Calculated properties

We ran MACE-MPA-0 (machine-learned potential) on Ge1 Si1 Sn1 (space group Cm, no. 8) and found that its atomic volume is 25.8 Å³ per atom.
We ran MACE-MPA-0 (machine-learned potential) on N2 V1 W1 (space group Imm2, no. 44) (remark: without LO-TO splitting) and found that its maximum zone-center phonon frequency (no LO-TO splitting) is 441 1/cm.
We ran PBE+D3(BJ) on ordered WSe1.75Te0.25 (space group P3m1, no. 156) and found that its lattice parameter along the a axis is 3.303 Å and its unit-cell edge length c is 25.78 Å.
We ran LDA on wurtzite MgO(10-10) (slab thickness = 11.4 Å) (remark: doubtful: it includes the strain energy of another functional's geometry) and found that its E_surf is 1.49 J/m². In experiments on MgO (Fm-3m), the mean surface energy is 1 J/m² (298 K).
When a Si_Ge center (next to 1 Al, 4 In and 4 Mn) in Al1 Ge2 In1 Mn2 (space group P4mm, no. 99) (with 25% silicon) is calculated with PBE, the N(E) within ~0.4 eV of EF is 0.526 states/eV per atom, the near-EF spin polarization is -8.55 %, the total magnetization of the cell is 8.081 μ_B and the maximum local spin moment is 2.079 μ_B.
When zinc-blende CdTe(110) (space group F-43m, no. 216) (slab thickness = 16.1 Å) is calculated with PBEsol, the avg. NN distance rNN is 2.782 Å, the distance between the top and bottom atomic planes of the slab is 14.20 Å and the min. internuclear distance is 2.755 Å.
When Co3 Ge5 Ni5 Si3 (space group Pm, no. 6) is calculated with SevenNet-0 (machine-learned potential), the atomic volume is 12.9 Å³ per atom.
We ran LDA on rock-salt ZrN(001) (space group Fm-3m, no. 225) (slab thickness = 11.5 Å) and found that its N(E) within ~0.2 eV of EF is 0.344 states/eV per atom.
When As1 In6 P4 Sb1 (space group Cm, no. 8) is calculated with PET-MAD-S 1.6+D3(BJ) (machine-learned potential), the GH is 26.89 GPa, the Hill-averaged Young's modulus is 70.33 GPa, the highest Gamma-point phonon wavenumber of the calculated cell is 328.7 1/cm, the energy relative to the composition-weighted average of In3P2As and In3P2Sb in their Imm2 forms is 4.044 meV/atom, the isotropic Poisson ratio (VRH) is 0.307 and the empirically estimated Vickers hardness is 4.061 GPa.
We ran PBEsol on the (001) surface of Cu2Sb-type MnAlGe (space group P4/nmm) (5.8 Å film) and found that its workfunction is 4.72 eV.
When an atomically thin sheet of C1 Ge1 (space group P6_3/mmc, no. 194) (5-layer) is calculated with HSE06, the calculated min. direct gap is 1.195 eV.
We ran PBE on a slab model of the (001) surface of Ag1 Au4 (approx. thickness: 7 Å, orientation: {110} (parent cubic basis), substitution: Pt for outermost Au) and found that its vertical height h between the lowest and highest atoms is 5.372 Å.